DFT results

Calculations on the (10-11) ordered Hf0.75Zr0.25 surface (P6_3/mmc, #194) with r2SCAN yield a surface energy per unit area of 2.0 J/m^2. Calculations on BaBiSn2 (Cm, #8) with PBEsol yield a modulus of elasticity in shear of 18 GPa and a Young's modulus of elasticity of 46 GPa.